## WMoHfO₉ (space group P4mm)
DFT (r2SCAN) results
spin polarisation near the Fermi level: -65.90 %
largest spin moment on one atom: 0.529 μB